Calculated properties

C [Fd-3m], Al on C's site next to Si on C's site, in its lowest form at each charge / r²SCAN (remark: the pair may not be bound) / transition level above valence band (+1/0) 2.18 eV / pressure coefficient of the transition level's height above the valence band (+1/0) 15 meV/GPa / pressure coefficient of the transition level's depth below the conduction band (+1/0) -10 meV/GPa
AlN, Mg–Y defect pair (Mg_Al–Y_Al), in its lowest form at each charge / DD-r2SCAN (remark: not checked against measurements) / transition level above valence band (0/-1) 1.50 eV / pressure coefficient of the transition level's height above the valence band (0/-1) 6 meV/GPa / pressure coefficient of the transition level's depth below the conduction band (0/-1) 38 meV/GPa
cubic MgZn7Se8 [F-43m], Zn-site Re, an ordered alloy, on the 4b site with 4 Se neighbours at a mean 2.47 Å / G₀W₀@r2SCAN + r2SCAN relaxation energies (remark: spin-orbit coupling matters here, and is left out; less sure for a partly filled d or f shell; the host's gap may be too narrow; not converged with the cell's size; not checked against measurements) / transition level above valence band (+2/+1) 0.87 eV
alpha-quartz SiO2, Mg–N defect pair (Mg_Si–N_O), in its lowest form at each charge / r²SCAN (remark: not checked against measurements) / transition level above valence band (+2/+1) 1.02 eV